Task: estimate the r²SCAN+rVV10 result for Cl (Pbca) (at p = 2 GPa).
Answer: electron effective mass 1.15 m_0

Q: What does hybrid DFT (HSE06) give for tetragonal scheelite VBiO4?
A: The electron effective mass is 1.07 m_0.

Task: estimate the DFT (PBEsol) result for Sn2BO3Br (P321) (remark: doubtful).
Answer: electron effective mass 0.89 m_0

Q: What does HSE06+D3 give for C6H6Br2N2O (P-1) (on the lattice of C6H6I2N2O)?
A: The electron effective mass is 3.03 m_0.

Q: What does DFT (r2SCAN) give for In3Sc4N7 (I4/mmm) (ordering with I4/mmm symmetry, 57% of pairs unlike)?
A: The electron effective mass is 0.34 m_0.

Q: What does r²SCAN+D3(BJ) give for C10H4N4S4 (P21/c) (at p = 2 GPa)?
A: The electron effective mass is 2.74 m_0.

Q: What does SG4 give for C18H8N4O2 (C2/m) (at 2 GPa) (remark: doubtful)?
A: The electron effective mass is 1.40 m_0.

Task: estimate the N12 result for Li4Rb3KTe4 (I4mm) (ε_biax = -1.5% in the (001) plane, all other strains zero).
Answer: electron effective mass 0.23 m_0

Q: What does HSE06+D3 give for CClN (Pmmn) (at 1.5 GPa)?
A: The electron effective mass is 0.80 m_0.

Q: What does DFT (r2SCAN) give for Al2GeSe (I-42d) (under biaxial strain of -1.6% in the (001) plane)?
A: The electron effective mass is 0.33 m_0.

Task: estimate the optB88-vdW result for SiO2 (I41/amd).
Answer: electron effective mass 0.45 m_0
In experiments on SiO2 (amorphous), the electron mass is 0.5 m_e (film, tunnelling effective mass, thermally grown thin oxide, Fowler-Nordheim tunnelling).

Task: estimate the BEEF-vdW result for CdF2 (Pnma) (under biaxial strain of +1% in the (010) plane).
Answer: electron effective mass 0.36 m_0
Measurements on unstrained CdF2 (Fm-3m) find an electron mass of 0.4 m_e.

Q: What does HISS give for GaCaAsO (P63mc) (shear strain of +0.75% between the [0001] and [1-100] directions) (remark: doubtful)?
A: The electron effective mass is 0.27 m_0.

Q: What does WC give for wurtzite LiBr (at p = 1.5 GPa)?
A: The electron effective mass is 0.39 m_0.

Q: What does TASK give for post-perovskite PtCaO3 (shear strain of +0.75% between the [100] and [010] directions) (remark: doubtful: the differences between the cells may be largely numerical noise or rounding)?
A: The electron effective mass is 1.18 m_0.

Q: What does rVV10 give for CS2 (Pbcn) (at 2 GPa)?
A: The electron effective mass is 0.98 m_0.

Task: estimate the hybrid DFT (HSE06) result for CuLi2Cl3 (I4/mmm).
Answer: electron effective mass 0.39 m_0

Q: What does LAK give for In2GaAlP4 (R3m) (-1.6% biaxial strain in the (0001) plane)?
A: The electron effective mass is 0.18 m_0.

Q: What does DFT (r2SCAN) give for Sr3Ca3HfO8 (C2/m) (-1% uniaxial strain along [001])?
A: The electron effective mass is 0.68 m_0.

Q: What does r²SCAN+D3(BJ)-ATM give for C6H4BrNO (P21) (remark: doubtful)?
A: The electron effective mass is 3.72 m_0.

Q: What does DFT (r2SCAN) give for HfTi7O16 (P1) (-2% uniaxial strain along [001])?
A: The electron effective mass is 1.33 m_0.

Q: What does GLLB-SC give for SnTeS4 (P2/m)?
A: The electron effective mass is 0.50 m_0.

Task: estimate the DFT (PBEsol) result for tetragonal tungsten bronze Nb5LaK2O15 (P4/mbm) (under biaxial strain of -1.2% in the (001) plane).
Answer: electron effective mass 0.73 m_0

Q: What does vdW-DF2 give for ZnPb5Se6 (C2/m) (uniaxial strain ∥ [001]: +1%) (remark: doubtful)?
A: The electron effective mass is 0.19 m_0.

Task: estimate the DFT (PBEsol) result for Mg4S2SeTe (P4/mmm).
Answer: electron effective mass 0.29 m_0

Q: What does HSE06+D3(BJ) give for SnO (Pmn21) (-1.5% biaxial strain in the (100) plane)?
A: The electron effective mass is 0.29 m_0.

Q: What does DFT (r2SCAN) give for Zr3Ca4O10 (I4/mmm)?
A: The electron effective mass is 0.55 m_0.

Task: estimate the DFT (PBEsol) result for TiMg6S8 (Fm-3m).
Answer: electron effective mass 1.10 m_0

Task: estimate the DFT (PBEsol) result for Cd5Mg2Te7 (R3m).
Answer: electron effective mass 0.08 m_0

Task: estimate the hybrid DFT (HSE06) result for Hg2Cs2Br2I3Cl (Pm) (uniaxial strain ∥ [001]: +0.8%) (remark: doubtful: it relaxed to a cell whose proportions differ from the given one's by over 8%).
Answer: electron effective mass 0.54 m_0

Task: estimate the MGGAC result for C14H8S2 (P21/c) (at p = 2 GPa).
Answer: electron effective mass 1.79 m_0

Task: estimate the DFT (LDA) result for In2TlNaICl3 (Pm).
Answer: electron effective mass 0.48 m_0